{"compound": "Ge3Si", "space_group": "R-3", "system": "As substitutional on Si, 1 in 16", "method": "HSE12", "D(E) averaged from about 0.4 eV below to about 0.4 eV above EF [states/eV per atom]": 0.128}
{"compound": "LaRh6Se8", "space_group": "R-3", "system": "neutral Se-on-Rh antisite, 30-atom cell", "method": "DFT-PBEsol", "D(E) averaged from about 0.4 eV below to about 0.4 eV above EF [states/eV per atom]": 0.482}
{"compound": "MoPd12", "space_group": "Im-3", "system": "neutral interstitial Mo, 26-atom cell", "method": "hybrid DFT (HSE06)", "D(E) averaged from about 0.4 eV below to about 0.4 eV above EF [states/eV per atom]": 0.630}
{"compound": "NiCu2Zn3", "space_group": "P4/mmm", "method": "hybrid DFT (HSE06)", "D(E) averaged from about 0.4 eV below to about 0.4 eV above EF [states/eV per atom]": 0.265}
{"compound": "Pd13Te3", "space_group": "Fd-3m", "method": "r²SCAN+rVV10", "D(E) averaged from about 0.4 eV below to about 0.4 eV above EF [states/eV per atom]": 0.571}
{"compound": "Co2NiCuAl4", "space_group": "P4mm", "system": "Mn substituting for Ni, 1 in 4", "method": "DFT-PBEsol", "D(E) averaged from about 0.4 eV below to about 0.4 eV above EF [states/eV per atom]": 0.442, "total magnetization of the cell [μB]": 0.000, "largest on-site spin moment [μB]": 0.000}
{"compound": "Au3Cu", "space_group": "Pm-3m", "system": "Ga substitutional on Cu, 1 in 8", "method": "DFT-PBEsol", "D(E) averaged from about 0.4 eV below to about 0.4 eV above EF [states/eV per atom]": 0.308}
{"compound": "YTaAl", "space_group": "P4/nmm", "system": "neutral Y vacancy, 24-atom cell", "method": "BLYP", "D(E) averaged from about 0.4 eV below to about 0.4 eV above EF [states/eV per atom]": 0.960}
{"compound": "Co3PdNi3", "space_group": "R3", "system": "Zn substitutional on Pd, 1 in 4", "method": "DFT-PBEsol", "D(E) averaged from about 0.4 eV below to about 0.4 eV above EF [states/eV per atom]": 1.119, "near-EF spin polarization [%]": -61.00, "total magnetization of the cell [μB]": 27.79, "largest on-site spin moment [μB]": 1.750}
{"compound": "Mg4Au2Ag3", "space_group": "P-3m1", "system": "neutral Ag vacancy (14-fold site), 36-atom cell", "method": "r²SCAN+D3(BJ)-ATM+SOC", "D(E) averaged from about 0.4 eV below to about 0.4 eV above EF [states/eV per atom]": 0.272}
{"compound": "MoSi2-type Ti2Pd", "method": "MS0", "D(E) averaged from about 0.4 eV below to about 0.4 eV above EF [states/eV per atom]": 0.674}
{"compound": "C15b HfNi5", "method": "HSE12s", "D(E) averaged from about 0.4 eV below to about 0.4 eV above EF [states/eV per atom]": 0.504, "near-EF spin polarization [%]": -26.40, "largest on-site spin moment [μB]": 1.422}